Calculated properties

## half-Heusler RuNbSb [F-43m], (001) plane strained biaxially by -2.4%
DFT (LDA) results
calculated band gap: 0.23 eV

## HgBe3Te4 [P-43m], (110) plane strained biaxially by +1.5%
DFT (LDA) results
calculated band gap: 0.86 eV

## Mo4SiGe [I422]
HISS results
calculated band gap: 0.00 eV

## Al4GeHfO10 [Amm2], at 10 GPa
PBEsol0+SOC results
calculated band gap: 7.04 eV